DFT results

formula & symmetry & case & functional & remark & result \\
\hline
gas-phase dissociation Se(NH2)(NEtMe) → Se(NEtMe) + NH2 & - & - & r²SCAN-D4//ωB97X-D3(BJ) & not checked against measurements & BDE(0 K) 1.99 eV \\
I atom transfer from adsorbed SiI$_{2}$OCH$_{3}$ to the Si-terminated NbSi$_{2}$(10$\bar{1}$2) surface, leaving SiIOCH$_{3}$* & - & - & harmonic transition-state theory on RPBE//rev-vdW-DF2 & the surface itself rearranges & log₁₀(k_−1/s⁻¹), reverse step, per site with θ = 1 for each reacting adsorbate, T = 300 °C 9.1 \\
InGaZnO$_{4}$ with an amorphous structure & - & O atom (bonded to 1 Ga and 2 Zn; 3.26 Å from the defect) at an O vacancy holding one H (charge +1; as H on metal; the missing O was bonded to 2 Ga and 2 Zn; nearest metals Zn at 1.7 Å, Ga at 1.7 Å, Ga at 2.3 Å, Zn at 2.6 Å and Zn at 3.6 Å) & r2SCAN & such values missed their lab check; a learned potential made the glass & ¹⁷O C_Q 5.45 MHz; η$_{Q}$ 0.26 \\
reaction AlH(acac)* → Al(acac)* + H* on Al-terminated RuAl(100) & - & acac: acetylacetonate & rev-vdW-DF2 & this method puts whole depositions too far uphill & reaction energy at infinite separation of the adsorbed species 0.65 eV \\
the reaction SiH3Cl* → SiH3* + Cl* on Si-terminated TiSi(210) (axes b < c < a) & - & - & optB88-vdW//rev-vdW-DF2 & not checked against measurements & reaction energy at infinite separation of the adsorbed species -0.27 eV \\
α-cristobalite SiO$_{2}$(101) surface with a coverage of 4.9 F/nm² & - & etch step (*O)SiF3 + H(g) → *OH + SiF3(g) (H• breaking the last Si-O back bond, from the O side; once the site has reacted with 2 HF), 1.63 nm² surface cell & r²SCAN+rVV10 & this method missed its lab check on barriers; a lower path may exist; semilocal DFT tends to lower or remove radicals' barriers & activation energy from the adsorbed state 1.53 eV; ΔE‡ measured from the separated reactants 1.47 eV; E$_{a}$,rev (from adsorbed products) 1.02 eV; effective barrier (largest energy rise from an earlier to a later state along the pathway, including desorption) 1.53 eV \\
phosphorus-doped oxide (PSG) with 1 P per 8 Si (Si$_{32}$P$_{4}$O$_{74}$ cell) & - & reaction P=O + HF → P(F)-OH of one molecule with one P=O bond, at one 1.45 Å double bond between the attacked P (bonded to 4 O) and O (bonded to 1 P), selected for its low transition state & r²SCAN+rVV10 & this method missed its lab check on reaction energies; the glass is a bond-switching model & change in Gibbs free energy on reaction at 1 bar per gaseous species and 25 °C 0.27 eV; change in Gibbs free energy on reaction at 1 bar per gaseous species and 400 °C 0.86 eV; change in Gibbs free energy on reaction at 1 bar per gaseous species and 900 °C 1.63 eV \\
the gas-phase dissociation GaMe2(SiCl3)⁺ → GaMe2 + SiCl3⁺ & - & - & ωB97M-V//ωB97X-D3(BJ) & not checked against measurements & ΔE of dissociation at 0 K 2.38 eV \\
amorphous HfO$_{2}$ surface bearing 6.7 OH groups per nm² & - & reaction O-H* + WF6 → O-WF5* + HF, 1.19 nm² supercell & r²SCAN+rVV10 & one patch of a glass that a learned potential made & H–F separation at the saddle point for the bond that forms 1.05 Å; W–O separation at the saddle point for the bond that forms 1.79 Å; d$_{TS}$(O–H) of the bond cleaved in the reaction 1.35 Å; d$_{TS}$(W–F) of the bond cleaved in the reaction 2.50 Å; lower bound on ν$_{imag}$ of the transition state 119 1/cm; zero-point correction to the activation energy measured from the separated reactants 0.00 eV \\
the reaction CH3CH2CH3* → CH3CH2CH2* + H* on Ni/Si-terminated NiSi(111) & - & - & harmonic transition-state theory on RPBE//rev-vdW-DF2 & - & log₁₀(k_−1/s⁻¹), reverse step, per site with θ = 1 for each reacting adsorbate, T = 300 °C -4.1; log10 γ at 300 °C, γ = reaction probability per gas-surface collision -15.2 \\
elementary step TiBr$_{4}$* + SiH$_{3}$* → TiBr$_{3}$* + SiH$_{3}$Br* on Si-terminated C54-TiSi$_{2}$(111) & - & - & harmonic transition-state theory on r²SCAN+rVV10//rev-vdW-DF2 & the same calculation in rev-vdW-DF2 missed its lab check on barriers & base-10 logarithm of the per-site forward rate constant in s⁻¹ at 200 °C and unit coverages 6.4; base-10 logarithm of the per-site forward rate constant in s⁻¹ at 300 °C and unit coverages 7.4; base-10 logarithm of the per-site forward rate constant in s⁻¹ at 400 °C and unit coverages 8.1 \\
Ag at the Σ11 (113)[1-10] symmetric tilt grain boundary in fcc Ir & - & substituting for Ir, 8.16 solute atoms per nm² & LAK + Landauer transport & the same calculation in r2SCAN missed its lab check on pure metals' clean boundaries; may not be converged & ΔRA relative to the clean boundary 0.577 fΩ m²; RA 0.876 fΩ m²; average electron reflection coefficient 63.7 %; ballistic Landauer conductance per unit area 0.7277 ×10¹⁵ S/m² \\
the reaction AlBrI* → AlI* + Br* on Al/Sc-terminated Al3Sc(111) & - & - & r²SCAN+rVV10//rev-vdW-DF2 & the same calculation in rev-vdW-DF2 missed its lab check & activation energy from the adsorbed reactant 0.16 eV \\
substrate-free Hf$_{0.5}$Zr$_{0.5}$O$_{2}$ film 5 cation layers thick, cut parallel to the (111) plane of the monoclinic P21/c crystal & - & alternating Hf/Zr layers, coverage of 5 H$_{2}$O per 49 Å² surface cell on each side & r²SCAN+rVV10 & not checked against measurements; some molecules are loosely bound and turn easily; sensitive to the arrangement of H & mean QTAIM charge of the cations in cation plane 1 from the surface with the higher vacuum level 2.67 e; mean QTAIM charge of the cations in cation plane 2 from the surface with the higher vacuum level 2.66 e; mean QTAIM charge of the cations in cation plane 3 from the surface with the higher vacuum level 2.66 e; mean QTAIM charge of the cations in cation plane 4 from the surface with the higher vacuum level 2.66 e; mean QTAIM charge of the cations in cation plane 5 from the surface with the higher vacuum level 2.68 e \\
adsorbate-free Cu(111) & - & Cl atom (bonded to As, and to Cu of the surface) of intact adsorbed AsCl3, adsorption density 1.14 nm⁻² & r²SCAN ΔSCF on r²SCAN+rVV10 geometries & its lab check passed, but had no case like this; at best metastable, as a reacted form is lower & E$_{B}$(Cl 2p3/2) (E$_{F}$ = 0, calibrated to one experimental line) 198.35 eV \\
D019 Ir$_{3}$Mo & - & - & PBEsol + Boltzmann transport & the same calculation in r2SCAN missed its lab check & electrical resistivity due to phonon scattering at 673 K, current along a 32.5 micro-ohm cm; ρ$_{ph}$ along the c axis at 673 K 31.3 micro-ohm cm; direction-averaged phonon-limited resistivity at 673 K 32.1 micro-ohm cm \\
β-Ga2O3 & C2/m & C on O's site next to a vacancy of O, charge +1, spin 1/2, on the O site with 3 Ga at a mean 1.91 Å and the O site with 4 Ga at a mean 2.01 Å, about Cs symmetry, nucleus: Ga with 3 O at 1.87 to 1.89 Å and 1 C at 1.94 Å, 1.94 Å from the atom with the most spin & DD-PBE0 on HSE06 geometries & this charge is never the stable one; the isotropic part lacks core polarization & ⁶⁹Ga isotropic hyperfine coupling -117 MHz; axial hyperfine coupling constant b of ⁶⁹Ga (with A∥ = a + 2b) 11.0 MHz \\
pyrite-type rhodium diselenide & No. 205 & at the r2SCAN equilibrium geometry & HSE06 & - & specific Sharvin conductance, (001) plane 0.606 ×10¹⁵ S/m²; specific Sharvin conductance, (110) plane 0.625 ×10¹⁵ S/m²; specific Sharvin conductance, (111) plane 0.627 ×10¹⁵ S/m² \\
CH$_{3}$N(CH$_{2}$)CH$_{2}$CH$_{2}$N(CH$_{3}$)CH$_{3}$ on Al/Ni-terminated NiAl(110) & - & - & optB88-vdW//rev-vdW-DF2 & the same calculation in rev-vdW-DF2 missed its lab check & formation energy referenced to gas-phase CH$_{4}$, NH$_{3}$ and H$_{2}$ 4.90 eV \\
the gas-phase dissociative electron attachment e⁻ + Mn(MeCp)(CO) → Mn(CO)⁻ + MeCp & - & - & B2GP-PLYP-D3(BJ)//ωB97X-D3(BJ) & not checked against measurements; spin-contaminated & thermodynamic threshold energy at 0 K 2.57 eV \\
clean Si(001)-2×1 with rebonded SB steps & - & reaction GeH2(g) → GeH2* (addition to dangling bonds; the Ge atom bridges the two sites) at two neighbouring rebonded atoms at a step's foot (bare Si and bare Si), 4.73 nm² cell & r²SCAN+rVV10 & a structure isn't fully relaxed; the steps were kept buckled, though a level form with spins is lower in some methods & ΔZPE of reaction (separated reactants → product) 0.15 eV \\
gas-phase release of a singly charged hydrogen cation from IrHCl⁺ to form IrCl & - & - & ωB97M-V//ωB97X-D3(BJ) & not checked against measurements & ΔE of dissociation at 0 K 7.22 eV \\
polar orthorhombic (Pca21) ZrO$_{2}$ with Sc on 12.5% of the cation sites and compensating vacancies on 3.12% of the O sites & - & fully relaxed (zero stress), one Zr$_{28}$Sc$_{4}$O$_{62}$ SQS realization, single ferroelectric domain, Voigt axes 1 ∥ long lattice vector and 3 ∥ P counted from fluorite & LDA & not checked against measurements; the polar phase is strongly distorted; functionals disagree widely & e33 0.48 C/m2 \\
helium–calcium neutral-atom pair in isolation & - & lowest electronic state found, head-on collision, vs. center-of-mass energy & scalar-relativistic PBE0 & not checked against measurements & distance of closest approach r$_{0}$ at E = 1 eV 1.872 Å; distance of closest approach r$_{0}$ at E = 3 eV 1.495 Å; distance of closest approach r$_{0}$ at E = 10 eV 1.164 Å; distance of closest approach r$_{0}$ at E = 30 eV 0.856 Å; distance of closest approach r$_{0}$ at E = 100 eV 0.557 Å; distance of closest approach r$_{0}$ at E = 300 eV 0.3666 Å \\
oxygen vacancy in amorphous indium–gallium oxide (In:Ga atomic ratio 2:1) & - & structure 5, 180 atoms per cell, E$_{F}$ = E$_{C}$, μ = ½E(O$_{2}$) & r2SCAN & a learned potential made the glass; not checked against measurements; corrected for the glass's own relaxation & formation energy at the most stable site in charge state +2 0.98 eV \\
one excess Na atom in amorphous Si-rich silicon nitride (SiN) hydrogenated to 13 at.% H & - & charge state q = 0, arithmetic mean over cells & r2SCAN & the glass is a bond-switching model; charge or spin leaves the guest in some cells & M$_{tot}$ at the migration TS 1 μ_B; nearest-neighbor distance of Na at the transition state of migration 2.07 Å; E$_{strain}$ of the glass (transition state of migration) 2.82 eV \\
reaction HfOF⁺(g) → HfO⁺(g) + F(g) & - & - & ωB97M-V//ωB97X-D3(BJ) & not checked against measurements & ΔE of dissociation at 0 K 5.95 eV \\
the reactant complex of the gas-phase ligand exchange MoCp(CO)2(NO) + AlH3 → MoH(CO)2(NO) + AlH2Cp & - & singlet & ωB97M-V//ωB97X-D3(BJ) & not checked against measurements & relative enthalpy ΔH at 298 K (isolated reactants taken as zero) -68.2 kJ mol⁻¹ \\
rhodium silicide (RhSi) & No. 198 & Rh$_\text{i}$, non-split, open-site interstitial, lowest E$_{f}$ of those found & r²SCAN + dilute-defect thermodynamics with r²SCAN vibrations & not checked against measurements & lg c$_{d}$ at thermal equilibrium, 400 °C, stoichiometric material, c$_{d}$ per lattice site -27.2; log10 of the equilibrium defect concentration per lattice site at 400 °C with 0.2 at.% excess Rh -21.8; log10 of the equilibrium defect concentration per lattice site at 400 °C with 0.2 at.% excess Si -32.7 \\
aqueous conversion of [Ce(NH3)(OH)(H2O)6]²⁺ (distorted square antiprismatic, doublet) to [Ce(NH3)(OH)(H2O)4]²⁺ (octahedral, doublet) & - & any H2O consumed or released counted as liquid water & PBE0-D3(BJ)/SMD//B3LYP-D4 with no outer waters & not checked against measurements & standard Gibbs energy difference (products − reactants) at 25 °C -2.7 kJ mol⁻¹ \\
anatase (titanium dioxide) & - & Ge$_\text{Ti}$, ground-state configuration in each charge state & DD-r²SCAN & not checked against measurements & relaxation volume (charge state +1, electron reservoir at the VBM) -0.7 Å^3; relaxation volume in charge state +1 with the Fermi level at the conduction band minimum -1.0 Å^3 \\
beta-silicon nitride & - & O$_\text{i}$–H$_\text{i}$ complex, net magnetization 1 μB (q = -2), 0 μB (q = -3), metastable geometry for q = -3 & HSE06 & one charge is never the lowest (negative U); the pair isn't bound at some charges; such energies were too low in their lab check & vertical defect-to-conduction-band transition energy, initial charge -3 2.10 eV; vertical luminescence energy for valence-band hole capture, initial defect charge -3 3.67 eV \\